| crystal | symmetry | functional | remark | calculated energy band gap [eV] |
|---|---|---|---|---|
| Ni3GeO5 | P-1, No. 2 | r2SCAN+U | - | 2.06 |
| Ti4O5N | I212121 | r2SCAN | - | 0.00 |
| Ba8MgCr2TiRu4O24 | P4/mmm | HSE06 | - | 1.83 |
| FeSi3 | P-1, No. 2 | r2SCAN | - | 0.00 |
| BeGeO3 | Cmcm, No. 63 | G0W0 with spin-orbit coupling | - | 5.45 |
| AgTmKO2 | P2_1/m, No. 11 | r2SCAN | 4f levels left out | 0.00 |
| Ho2CrO2S4 | P21/m | r2SCAN+rVV10 | 4f levels left out | 0.78 |
| RhLaSe | P2_13, No. 198 | HSE06 | - | 0.61 |
| SrNi2C2 | Pm | r2SCAN | - | 0.00 |
| SnPt2Pd5Co2 | Cmmm, No. 65 | r2SCAN | - | 0.00 |
| PdTe2O5 | P-42_1m, No. 113 | HSE06+D3 | - | 3.13 |
| Ga5Cr3Sr | P3m1, No. 156 | r2SCAN | - | 0.00 |